## Si(100)-(2×1) with 0.5 ML NH2 and 0.5 ML H (one of each on every dimer, NH2 all on one side of the row), band of the scissor of NH2 bonded to Si (2 modes per cell) at the reacting site after the step N-H* + HfCl4 → N-HfCl3* + HCl, 1.2 nm² cell
DFT-PBEsol results
remark: the product may have lower forms
intensity-weighted mean harmonic frequency: 1500 1/cm

## α-cristobalite SiO2(101) surface with 4.9 single silanol groups per nm², band of the bend of OH bonded to Si (the higher in wavenumber of 2 such; one mode per cell) at the reacting site after the step O-H* + SiPh(OMe)3 → O-SiPh(OMe)2* + MeOH, 1.6 nm² cell
r2SCAN+rVV10 results
remark: such values missed their lab check in r2SCAN+rVV10; the product may have lower forms
harmonic frequency ω: 1042 1/cm
vibrational wavenumber in the harmonic approximation with hydrogen exchanged for deuterium: 781 1/cm